Calculated properties

| crystal | symmetry | case | functional | remark | result |
|---|---|---|---|---|---|
| reaction Al(Cp)* → Al* + (Cp)* on Al-terminated Al3Ta(110) | - | - | optB88-vdW//rev-vdW-DF2 | this method puts whole depositions too far uphill | reaction energy (each species adsorbed separately) -0.15 eV |
| gas-phase proton-transfer reaction MoOCl₃ + CH₃OH → MoO(CH₃O)Cl₂ + HCl | - | - | ωB97X-D3(BJ) | - | Mo-Cl distance (reacting bond in the first reactant) 2.24 Å; Mo-Cl Mayer bond order (reacting bond in the first reactant) 1.09; Hirshfeld charge on the Mo in the first reactant 0.76 e; H-O distance (reacting bond in the second reactant) 0.96 Å; H-O Mayer bond order (reacting bond in the second reactant) 0.98 |
| rhombohedral NbLiO₃ | R3c, rhombohedral | P interstitial, best-case growth conditions for incorporation, μ_P = -0.66 eV with the elemental standard state as zero | r2SCAN with HSE06 band edges | a lower state may be missing; an unsure finite-size correction; not checked against measurements | formation energy with Fermi level at valence band top (charge +5) -14.98 eV; formation energy with Fermi level in mid gap -2.41 eV |
| Si | - | Nb interstitial, charge +2, spin 3/2, about Td symmetry, nucleus: Si with 4 Si at 2.34 to 2.44 Å and 1 Nb at 2.49 Å, 2.49 Å from the atom with the most spin, mean of 4 alike | DD-PBE0 on HSE06 geometries | sensitive to the k-mesh; the isotropic part lacks core polarization | isotropic ²⁹Si hyperfine coupling a 6.97 MHz; axial ²⁹Si hyperfine coupling b (A∥ = a + 2b) 0.25 MHz |
| ordered In₀.₁₂₅Al₀.₈₇₅N | Cm, monoclinic | substitutional Zr impurity at the In site, ordered phase of the alloy | r2SCAN with HSE06 band edges + a polaron self-interaction correction | less sure for a partly filled d or f shell; the host's gap may be too narrow; this method missed its lab check | transition level above valence band (+1/0) 4.18 eV; transition level below conduction band (+1/0) 0.35 eV |
| rock-salt BiLu | - | - | PBEsol + Boltzmann transport with electron-phonon scattering | the same calculation in r2SCAN missed its lab check on Hall coefficients for a constant mean free path; without dispersion, so weakly bound layers or chains may lie too far apart | ordinary weak-field Hall coefficient at 295 K (negative if electron-like) 14.8 ×10⁻¹⁰ m³/C; phonon-limited Hall mobility at 295 K 74 cm²/(V s) |
| amorphous In-Zn mixed oxide with a molar In-to-Zn ratio of 1:3 | - | O atom (bonded to 1 In and 3 Zn; 3.07 Å from the defect) at an O vacancy (charge 0; the missing O was bonded to 4 Zn; nearest metals Zn at 1.5 Å, Zn at 1.9 Å, Zn at 2.2 Å, Zn at 2.3 Å and Zn at 3.3 Å) | r²SCAN | not checked against measurements; a learned potential made the glass; includes a lasting rearrangement of the glass; with the core hole its sign may differ | initial-state O 1s binding-energy shift (relative to its element's mean in the defect-free film) 0.23 eV; initial-state O 1s binding-energy shift (relative to the same atom without the defect) -0.04 eV |
| reaction Ru(PhEt)(chd)* + O* → Ru(chd)* + cyclo[C(CH2CH3)(O)CHCHCHCHCH]* on Ru(0001) | - | PhEt: ethylbenzene, chd: 1,3-cyclohexadiene | optB88-vdW//rev-vdW-DF2 | the same calculation in rev-vdW-DF2 missed its lab check; the path may rise further; only an estimate, as no saddle converged | activation barrier from the separately adsorbed reactants 2.00 eV |
| bare monoclinic HfO₂(1̄11) slab | - | one impact of a neutral 5 eV F atom, incident along the normal, aimed at a point 0.1 Å from the highest Hf atom, on a line that passes 1.69 Å from O at the top and 0.10 Å from Hf 0.9 Å below the top, slab at 0 K, depths below the host's highest atom, negative above it | r2SCAN molecular dynamics | the total energy wasn't well conserved; one trajectory, not a mean | gain in potential energy (at 49.2 fs) -0.51 eV; gain in potential energy (at 60.7 fs) 1.22 eV; gain in potential energy (at 74.4 fs) 2.06 eV; gain in potential energy (at 115.4 fs) 2.19 eV |
| amorphous In-Ga-Zn oxide (In:Ga:Zn = 1:3:2) | - | O atom (bonded to 3 Ga; 3.50 Å from the defect) at interstitial H (charge +1; as a hydroxyl; nearest metals Ga at 2.5 Å, Ga at 2.6 Å, In at 2.9 Å, In at 3.3 Å and Zn at 3.5 Å) | HSE06 on r2SCAN geometries | such values missed their lab check; a learned potential made the glass | quadrupole coupling C_Q of ¹⁷O 5.44 MHz |
| [Fe(OH)₄]⁻(aq) | - | tetrahedral, sextet | ωB97M-V/SMD//B3LYP-D4 with no outer waters | - | Wiberg bond order from Fe to hydroxide 0.48 |
| gas-phase fragmentation of the RuO₂Br⁻ anion to O⁻ and neutral RuOBr | - | - | ωB97M-V//ωB97X-D3(BJ) | not checked against measurements; unsure, as CCSD(T) disagrees; a ground state's spin is unsure | dissociation energy at 0 K 6.67 eV |
| a Si dangling bond (backed by three O) near the interface of nitrided SiO2 on Si(001) | - | 5.8 Å into the amorphous SiO2 from interface 1, total charge 0, reaction: Si-H → bare Si + H on a nearby anion | r2SCAN + transition-state theory with a kT/h prefactor | one path at one site in one model; the same calculation in HSE06 missed its lab check | log10 of the zero-point-corrected forward rate per second (at 125 °C) -31.8; log10 of the zero-point-corrected forward rate per second (at 400 °C) -13.3; log10 of the zero-point-corrected reverse rate per second (at 125 °C) 1.8; log10 of the zero-point-corrected reverse rate per second (at 400 °C) 6.6 |
| one hydrogen atom introduced into the amorphous Ta₄N₅ structure | - | in one cell, at the most stable site, with nearby atoms Ta 1.89, Ta 1.89, Ta 2.02, N 2.12 Å away, without zero-point energy | RPBE on rescaled r2SCAN geometries | not checked against measurements; a learned potential made the glass | solution energy at the most stable site (per atom, from H2 gas) -0.28 eV |
| a-Al₂O₃ with an OH site density of 7.2 sites/nm² | - | tricarbonyl(cycloheptatriene)molybdenum adsorbed on a full inhibitor layer of acetic acid (bound by AcOH + OH* → C2H3O2* + H2O; 5.4 per nm²), surface cell area 1.11 nm² | transition-state theory on HSE06-D3(BJ)//r2SCAN+rVV10 | not checked against measurements; one patch of a glass that a learned potential made; the reference layer relaxed to a lower form; the slab has a lower form; with estimated vibrations | Arrhenius activation energy of molecular desorption (250 °C) 0.61 eV; log10 of the rate constant of molecular desorption in s⁻¹ (150 °C) 10.7; log10 of the rate constant of molecular desorption in s⁻¹ (250 °C) 12.1; log10 of the rate constant of molecular desorption in s⁻¹ (350 °C) 13.0 |
| gaseous MoBr2(CO)4⁺ | - | doublet, cation of: dibromotetracarbonylmolybdenum | ωB97X-D3(BJ) | - | Hirshfeld charge on the Mo atom 0.44 e; Hirshfeld charge on each Br atom -0.01 e; Hirshfeld charge on each carbonyl ligand 0.14 e; Hirshfeld spin population on the Mo atom 0.68; Hirshfeld spin population on each Br atom 0.13; Hirshfeld spin population on each carbonyl ligand 0.02 |